| Formula | Space group | Method | Drude plasma frequency [eV] | Fermi velocity vF (rms) [×10⁵ m/s] | Bulk resistivity × electron mean free path [×10⁻¹⁶ Ω m²] | Plasma frequency along the direction where it is lowest [eV] | max. plasma freq. [eV] | ρλ product along the best axis [×10⁻¹⁶ Ω m²] |
|---|---|---|---|---|---|---|---|---|
| Ti6FeAs2 | P-62m, #189 | DFT-r2SCAN | 1.58 | 1.66 | 37.5 | 1.04 | 2.30 | 20.2 |
| Ca4RhN | C2/c, #15 | DFT-r2SCAN | 2.46 | 3.66 | 31.5 | 1.89 | 3.02 | 21.9 |
| LaMgCu17 | R3m, #160 | DFT-r2SCAN | 4.39 | 5.61 | 15.4 | 4.14 | 4.85 | 12.9 |
| Pd8Ga2Sn | C2/m, #12 | DFT-r2SCAN | 5.14 | 6.65 | 13.3 | 4.83 | 5.69 | 11.3 |
| Y3Pt2Ga9 | Immm, #71 | DFT-r2SCAN | 3.90 | 6.13 | 21.4 | 2.76 | 4.51 | 16.3 |
| Ca2La4Sb3O2 | I4/mmm | r2SCAN+rVV10 | 2.46 | 4.98 | 44.6 | 0.34 | 3.00 | 29.9 |
| Tl2CeU2S6 | C2/m | r2SCAN+rVV10 | 0.56 | 1.22 | 210 | 0.22 | 0.88 | 92.2 |
| Ta3Be2B4 | C2/m, #12 | DFT-r2SCAN | 5.87 | 8.69 | 12.9 | 5.67 | 5.97 | 12.1 |
| Hf3NiSi3 | C2/m | DFT-r2SCAN | 2.61 | 3.35 | 25.6 | 2.44 | 2.86 | 23.5 |
| Zr2AgC | Cmcm, #63 | DFT-r2SCAN | 3.02 | 2.92 | 18.2 | 2.46 | 3.44 | 15.5 |
| Y8Ge3Se3S | R-3m, #166 | r2SCAN+rVV10 | 2.35 | 3.97 | 38.4 | 2.34 | 2.38 | 35.7 |
| HfZnAl4 | Cmmm, #65 | DFT-r2SCAN | 4.92 | 6.66 | 14.7 | 4.06 | 5.84 | 11.5 |
| Mg4RhAu | C2/m, #12 | DFT-r2SCAN | 5.63 | 8.45 | 13.6 | 5.11 | 6.35 | 10.7 |
| Eu3TaAs3O | Pnma, #62 | r2SCAN+rVV10 | 0.38 | 1.17 | 470 | 0.34 | 0.44 | 357 |
| Sc2Ir3Ga9 | Cmcm, #63 | DFT-r2SCAN | 3.44 | 5.13 | 23.2 | 2.61 | 3.89 | 18.6 |
| VWP2 | P-3m1, #164 | DFT-r2SCAN | 4.22 | 4.40 | 13.5 | 3.86 | 4.86 | 9.75 |
| BaZn2Al2 | I4/mmm, #139 | DFT-r2SCAN | 5.36 | 7.32 | 13.2 | 5.36 | 5.37 | 12.8 |
| CaNi9Si3 | C2/m, #12 | DFT-r2SCAN | 3.08 | 2.81 | 15.8 | 2.69 | 3.35 | 14.1 |
| Eu2FeVO6 | P21/c, #14 | r2SCAN+U | 0.44 | 0.27 | 79.0 | 0.37 | 0.48 | 65.8 |
| MnAl5 | Pmma, #51 | DFT-r2SCAN | 3.94 | 4.95 | 17.7 | 2.51 | 5.64 | 9.56 |
| HfVB4 | P6/mmm, #191 | DFT-r2SCAN | 5.82 | 6.18 | 9.19 | 5.01 | 6.19 | 8.25 |
| Zn2GaAl5 | Cmcm | DFT-r2SCAN | 7.45 | 10.5 | 9.92 | 6.68 | 8.01 | 8.55 |
| VAsTe | Immm, #71 | DFT-r2SCAN | 1.69 | 2.67 | 49.5 | 1.44 | 1.90 | 39.9 |
| ZrPd2Au2 | C2/m, #12 | DFT-r2SCAN | 4.02 | 4.98 | 15.7 | 3.55 | 4.49 | 12.0 |